{"compound": "Hf3Co2RuB3", "space_group": "Amm2", "method": "DFT (LDA)", "ΔE_mix vs. P6̄2m HfRuB and P6̄2m HfCoB [meV per atom]": 10.02}